Computed values

AlN (P63mc), ordered alloy with Cd on 1 of 8 Al sites, wurtzite structure, neutral Al7CdN8 cell of symmetry P3m1, in tension along [0001], other stresses relaxed | r2SCAN | μ_tot (per 16-atom cell, 12.5% tensile strain) 1 μB | μ_tot (per 16-atom cell, 13.8% tensile strain) 1 μB